## m-ZrO2, O vacancy defect neighboring Y replacing Zr, charge -1, on the O site with 3 Zr at 2.05 to 2.16 Å, atom: Y with 6 O at 2.16 to 2.38 Å, part of the defect
PBEsol ΔSCF on r2SCAN geometries results
remark: such values missed their lab check, which had only other elements
ΔEB(Y 3d) relative to Y_Zr (q = -1): -0.19 eV

## α-SnO in P4/nmm, #129, Sn vacancy defect neighboring Y replacing Sn, charge -1, atom: Y with 5 O at 2.18 to 2.28 Å, part of the defect
r2SCAN ΔSCF results
remark: such values missed their lab check, which had only other elements; less sure, as charge may have moved towards the hole
ΔEB(Y 3d) relative to Y_Sn (q = +1): -0.74 eV
final-state screening term in ΔEB(Y 3d) relative to Y_Sn(q = +1): 0.26 eV